DFT results

- Bi₂SiO₅ (bismuth metasilicate) (Cmc2₁), Sn replacing Bi: r2SCAN, against HSE06's band edges defect's donor level, below the conduction-band bottom 1.81 eV, defect's acceptor level, above the valence-band top 2.21 eV, defect's deepest level, from the nearer band edge 1.81 eV